Calculated properties

anti-bixbyite Be₃P₂ by DFT (PBEsol) -> calculated width of the largest electronic gap close to EF 0.713 eV, calculated energy separation between the highest filled and lowest empty states 0.713 eV